First-principles data

Formula  Space group  System  Method  Remark  Result
HfZrSn2S4Se4  P3m1  2 + 2 superlattice  LDA  doubtful: it includes the strain energy of another functional's geometry  ΔE_f -1.07 eV atom⁻¹
MoTe2  -  freestanding sheet  PBE  -  E_vac − E_VBM 4.87 eV
Ca2TeSe  P4/nmm  2 + 2 superlattice  PBE  -  hole effective mass (harmonic mean over directions) 0.329 m_0
L10 PdPt  -  1 + 1 superlattice  MS2  -  V/N 14.7 Å^3/atom